thoreaulite (Ta2SnO6), Nb replacing Ta, 1 in 8 / GGA-PBEsol / calculated widest band gap in the vicinity of the Fermi level: 2.030 eV / calculated energy separation between the highest filled and lowest empty states: 2.030 eV
α-UCdO4, Ag replacing Cd, 1 in 4 / RS-DDH / calculated energy separation between the highest filled and lowest empty states: 1.826 eV / total spin moment ms of the cell: 1 μB / largest local magnetic moment (spin contribution): 0.442 μB
NiCu3, (001) slab, about 13 Å thick ({10-10} on the underlying hexagonal axes), with Fe for the outermost Cu / HSEsol / magnetic moment: 0.6 μ_B/atom
trigonal Zr4SnSe5Te5 (P3m1), Sb replacing Te (site 5 of 5), 1 in 15 / HSEsol / electronic density of states near the Fermi level (within about 0.4 eV): 0.172 states/eV per atom